With r²SCAN, we obtain for a Ga(Si) center (site 2 of 2) in La1 Nb1 O8 Si2 (I-4m2, no. 119) (1 of 8 replaced) a max. atomic spin moment m_s of 0.047 Bohr magnetons.
Calculations on the Ge1 Sn1 V1(010) surface (Fdd2, no. 43) (6.7 Å thick layer) with GGA-PBEsol (remark: doubtful) yield a workfunction of 4.32 eV.
Calculations on CoCuO4 (Cmmm) with MACE-MPA-0 (machine-learned potential) yield a volume per atom of 9.5 Å³ per atom.
With MACE-MPA-0 (machine-learned potential), we obtain for Al5 C2 Ga3 O8 (P1, no. 1) a transverse wave speed c_T in a polycrystalline solid of 3.941 km/s and a θ_D from elastic constants of 554.8 K.